Calculated properties

DFT (PBEsol) run on scandium niobate (Cmmm), biaxial ε_∥ = +1.2%, (010) plane finished: average electron effective mass = 0.82 m0